Computed values

LaY₂Se₃ (Immm) was studied in AM05 (remark: doubtful: it includes the strain energy of another functional's geometry), where its enthalpy of mixing ΔH_mix from the Fm3̄m end members LaSe and YSe equals 10.85 meV per atom.